Task: estimate the r2SCAN+U result for gold vanadium oxide (AuV<sub>3</sub>O<sub>6</sub>) (P2<sub>1</sub>/c, no. 14).
Answer: ΔE<sub>f</sub> -2.1 eV atom⁻¹

Task: estimate the r²SCAN result for tetragonal BaTiN₂ (P4/nmm).
Answer: theoretical density 5.55 g cm⁻³, energy above the lowest-energy combination of other phases -117 meV atom⁻¹ and cohesive energy per atom 5.60 eV atom⁻¹

Q: What does r²SCAN give for Co2NiAl4 (P4/mmm)?
A: The stabilization energy of the best altermagnetic state over the best non-altermagnetic state is -11.3 meV per magnetic atom.

Task: estimate the r²SCAN result for the (1 0 1) face of manganese carbide (Mn<sub>2</sub>C) (Pnnm, no. 58).
Answer: work function Φ 3.5 eV

Q: What does r²SCAN give for Mo3N4 (P21/c)?
A: The ΔE<sub>f</sub> is -0.5 eV atom⁻¹.

Q: What does r2SCANh give for Li17Mg5Mn4N16 (P1)?
A: The computed E<sub>g</sub> is 0.7 eV.

Task: estimate the r2SCAN+DMFT at 600 K result for vanadium manganese gallium nitride (V<sub>11</sub>MnGa<sub>6</sub>N<sub>6</sub>) (P31m, no. 157) (double counting: following, bands: r2scan, kelvin: 600).
Answer: magnetic-ion share of the DMFT DOS at the gap edge where that share is smaller (0 if gapless or if a wide band sets the gap) 0.00 %

Task: estimate the r²SCAN result for magnesium gallium oxide (Mg<sub>6</sub>Ga<sub>2</sub>O<sub>9</sub>) (C2/m, no. 12) (NSP calculation).
Answer: ΔE<sub>f</sub> -2.7 eV atom⁻¹

Q: What does r²SCAN give for B<sub>6</sub>Sb (R-3m, no. 166)?
A: The shear modulus μ is 146 GPa and the elastic modulus is 340 GPa.

Task: estimate the r2SCAN+rVV10 result for CSb7 (R3m).
Answer: magnetic moment per atom 0.0 μ_B/atom

Task: estimate the r²SCAN result for the (0 0 1) face of tantalum telluride (Ta<sub>3</sub>Te) (C2/m, no. 12).
Answer: surface energy per unit area 0.0 J/m2

Task: estimate the r²SCAN result for Ca<sub>3</sub>Mg<sub>2</sub>As<sub>2</sub>S<sub>2</sub> (C2/m, no. 12).
Answer: ΔE<sub>f</sub> -1.6 eV atom⁻¹

Task: estimate the r²SCAN result for thorium hafnium oxide (Th<sub>2</sub>HfO<sub>6</sub>) (P-3m1, no. 164).
Answer: volume per atom 13 Å^3/atom

Q: What does diffusion Monte Carlo on cohesion (with LDA's fixed nodes) give for arsenic pentafluoride (P6<sub>3</sub>/mmc, no. 194)?
A: The E<sub>coh</sub> (DMC) is 3.46 eV atom⁻¹.

Task: estimate the r²SCAN result for Zr3N (P-31m).
Answer: magnetic moment per atom 0.0 μ_B/atom

Task: estimate the r2SCAN+U+rVV10 result for bismuth nickel aluminum oxide (BiNi<sub>2</sub>AlO<sub>6</sub>) (R3, no. 146).
Answer: ΔE<sub>f</sub> -1.7 eV atom⁻¹

Q: What does r²SCAN give for Mn<sub>2</sub>O(PO<sub>4</sub>) (C2/c, no. 15)?
A: The shear modulus μ is 61 GPa and the elastic modulus is 161 GPa.

Task: estimate the r²SCAN result for cobalt nickel boride (Co<sub>2</sub>Ni<sub>4</sub>B) (C2/m, no. 12) (remark: the magnetic order is undecided).
Answer: magnetic moment per atom 0.7 μ_B/atom

Task: estimate the r²SCAN result for strontium bismuth nickel selenide (SrBi<sub>2</sub>NiSe<sub>5</sub>) (P2<sub>1</sub>/m, no. 11).
Answer: volume per atom 28 Å^3/atom

Task: estimate the HSE06 result for lanthanum rhenium oxide (La<sub>2</sub>Re<sub>2</sub>O<sub>7</sub>) (Cmc2<sub>1</sub>, no. 36).
Answer: computed smallest direct band-gap energy E<sub>g</sub>,dir 2.46 eV, theoretical density 8.57 g cm⁻³ and energy above the lowest-energy combination of other phases 83 meV atom⁻¹

Q: What does HSE06 give for NaBiCuTaO<sub>6</sub> (R3, no. 146)?
A: The volume per atom is 12 Å^3/atom.

Q: What does r²SCAN give for hafnium zirconium carbide (HfZr<sub>2</sub>C) (Cm, no. 8) (NSP calculation)?
A: The volume per atom is 19 Å^3/atom.

Task: estimate the r²SCAN result for BaCrHfO6 (Pc).
Answer: magnetic moment per atom 0.0 μ_B/atom

Q: What does r²SCAN give for indium vanadate (Pbcn, no. 60)?
A: The theoretical density is 5.65 g cm⁻³, the energy above the lowest-energy combination of other phases is 57 meV atom⁻¹ and the cohesive energy per atom is 5.28 eV atom⁻¹.
As measured, InVO4 (phase not stated) has a density of 4.61 g/cm³ (crystalline phase).